At the HSE06 on r2SCAN geometries level, an O atom (bonded to 2 In and 1 Ga; 3.01 Å from the defect) at interstitial H (charge +1; as a hydroxyl; nearest metals Zn at 2.6 Å, Ga at 2.7 Å, In at 2.7 Å, Zn at 2.7 Å and Zn at 2.8 Å) in amorphous InGaZnO4 generated with a cooling rate of 270 K/ps (remark: such values missed their lab check; a learned potential made the glass) shows a ¹⁷O quadrupolar coupling constant C_Q of 5.95 MHz.